{"compound": "NiTcBr6", "space_group": "P-31m", "method": "r2SCAN+U+rVV10 shifted to the HSE06 gap", "calculated absorption edge offset above Eg [eV]": 0.19, "optical absorption edge at 10 μm⁻¹ (direct transitions only) [eV]": 2.84, "optical absorption coefficient for vertical transitions at a wavelength of 589 nm [per μm]": 0.00, "ideal PCE at 0.5 μm absorber thickness (direct transitions only) [%]": 9.6}
{"compound": "Na2HfTe3", "space_group": "#12", "method": "r2SCAN shifted to the HSE06 gap + SOC", "calculated absorption edge offset above Eg [eV]": 0.40, "optical absorption edge at 10 μm⁻¹ (direct transitions only) [eV]": 1.89, "optical absorption coefficient for vertical transitions at a wavelength of 589 nm [per μm]": 23, "ideal PCE at 0.5 μm absorber thickness (direct transitions only) [%]": 21.0}
{"compound": "LiYMg2S4", "space_group": "#10", "method": "r2SCAN shifted to the HSE06 gap", "calculated absorption edge offset above Eg [eV]": 1.34, "optical absorption edge at 10 μm⁻¹ (direct transitions only) [eV]": 4.33, "optical absorption coefficient for vertical transitions at a wavelength of 589 nm [per μm]": 0.00, "ideal PCE at 0.5 μm absorber thickness (direct transitions only) [%]": 2.3}
{"compound": "Tl4RhSbCl12", "space_group": "P4/mmm", "method": "r2SCAN+rVV10 shifted to the HSE06 gap", "calculated absorption edge offset above Eg [eV]": 0.40, "optical absorption edge at 10 μm⁻¹ (direct transitions only) [eV]": 2.06, "ideal PCE at 0.5 μm absorber thickness (direct transitions only) [%]": 14.3}
{"compound": "Ta2Sb2S7", "space_group": "#44", "method": "r2SCAN+rVV10 shifted to the HSE06 gap", "calculated absorption edge offset above Eg [eV]": 0.36, "optical absorption edge at 10 μm⁻¹ (direct transitions only) [eV]": 1.10, "optical absorption coefficient for vertical transitions at a wavelength of 589 nm [per μm]": 5.0, "ideal PCE at 0.5 μm absorber thickness (direct transitions only) [%]": 16.3}
{"compound": "Bi3O2(AsO4)2", "space_group": "#2", "method": "r2SCAN shifted to the HSE06 gap", "calculated absorption edge offset above Eg [eV]": 0.03, "optical absorption edge at 10 μm⁻¹ (direct transitions only) [eV]": 1.22, "optical absorption coefficient for vertical transitions at a wavelength of 589 nm [per μm]": 17, "ideal PCE at 0.5 μm absorber thickness (direct transitions only) [%]": 29.7}
{"compound": "TlCrGeS3", "space_group": "P21/m", "method": "r2SCAN shifted to the HSE06 gap", "calculated absorption edge offset above Eg [eV]": 0.48, "optical absorption edge at 10 μm⁻¹ (direct transitions only) [eV]": 2.06, "optical absorption coefficient for vertical transitions at a wavelength of 589 nm [per μm]": 12, "ideal PCE at 0.5 μm absorber thickness (direct transitions only) [%]": 14.2}
{"compound": "GdRuO4", "space_group": "#2", "method": "r2SCAN shifted to the HSE06 gap", "calculated absorption edge offset above Eg [eV]": 0.15, "optical absorption edge at 10 μm⁻¹ (direct transitions only) [eV]": 2.27, "optical absorption coefficient for vertical transitions at a wavelength of 589 nm [per μm]": 1.9, "ideal PCE at 0.5 μm absorber thickness (direct transitions only) [%]": 21.2}
{"compound": "Li2PbNpBr8", "space_group": "P-1", "method": "r2SCAN+rVV10 shifted to the HSE06 gap", "calculated absorption edge offset above Eg [eV]": 0.18, "optical absorption edge at 10 μm⁻¹ (direct transitions only) [eV]": 4.83, "optical absorption coefficient for vertical transitions at a wavelength of 589 nm [per μm]": 0.00, "ideal PCE at 0.5 μm absorber thickness (direct transitions only) [%]": 10.4}
{"compound": "Nb2S2ICl", "space_group": "#44", "method": "r2SCAN shifted to the HSE06 gap", "calculated absorption edge offset above Eg [eV]": 0.00, "optical absorption edge at 10 μm⁻¹ (direct transitions only) [eV]": 1.44, "ideal PCE at 0.5 μm absorber thickness (direct transitions only) [%]": 29.8}
{"compound": "MgGa2TeSe3", "space_group": "#1", "method": "r2SCAN+rVV10 shifted to the HSE06 gap", "calculated absorption edge offset above Eg [eV]": 0.12, "optical absorption edge at 10 μm⁻¹ (direct transitions only) [eV]": 3.27, "optical absorption coefficient for vertical transitions at a wavelength of 589 nm [per μm]": 0.00, "ideal PCE at 0.5 μm absorber thickness (direct transitions only) [%]": 8.1}
{"compound": "Fr5CuO2Te", "space_group": "#123", "method": "r2SCAN+rVV10 shifted to the HSE06 gap", "calculated absorption edge offset above Eg [eV]": 1.61, "optical absorption edge at 10 μm⁻¹ (direct transitions only) [eV]": 3.58, "optical absorption coefficient for vertical transitions at a wavelength of 589 nm [per μm]": 0.053, "ideal PCE at 0.5 μm absorber thickness (direct transitions only) [%]": 4.0}
{"compound": "CoSc6Br10", "space_group": "#2", "method": "r2SCAN+rVV10 shifted to the HSE06 gap", "calculated absorption edge offset above Eg [eV]": 0.04, "optical absorption edge at 10 μm⁻¹ (direct transitions only) [eV]": 1.82, "optical absorption coefficient for vertical transitions at a wavelength of 589 nm [per μm]": 20, "ideal PCE at 0.5 μm absorber thickness (direct transitions only) [%]": 21.8}
{"compound": "CsMnSn2Cl8", "space_group": "#2", "method": "r2SCAN+U+rVV10 shifted to the HSE06 gap", "calculated absorption edge offset above Eg [eV]": 0.02, "optical absorption edge at 10 μm⁻¹ (direct transitions only) [eV]": 3.14, "optical absorption coefficient for vertical transitions at a wavelength of 589 nm [per μm]": 2.5, "ideal PCE at 0.5 μm absorber thickness (direct transitions only) [%]": 22.3}
{"compound": "Cs2Ni3Se4", "space_group": "#69", "method": "r2SCAN+rVV10 shifted to the HSE06 gap", "calculated absorption edge offset above Eg [eV]": 0.46, "optical absorption edge at 10 μm⁻¹ (direct transitions only) [eV]": 2.64, "optical absorption coefficient for vertical transitions at a wavelength of 589 nm [per μm]": 0.00, "ideal PCE at 0.5 μm absorber thickness (direct transitions only) [%]": 11.6}
{"compound": "La2MgMoO6", "space_group": "#2", "method": "r2SCAN+U shifted to the HSE06 gap", "calculated absorption edge offset above Eg [eV]": 0.36, "optical absorption edge at 10 μm⁻¹ (direct transitions only) [eV]": 3.58, "optical absorption coefficient for vertical transitions at a wavelength of 589 nm [per μm]": 0.92, "ideal PCE at 0.5 μm absorber thickness (direct transitions only) [%]": 7.8}